With r2SCAN, we obtain for AlNa<sub>3</sub>P<sub>2</sub> (110) [Ibam] (terminated by a half layer of Na, with Na beneath) a lowest empty surface level below the bottom of the conduction band of 0.62 eV and a direction-averaged surface stress (tensile positive) of 0.2 N/m.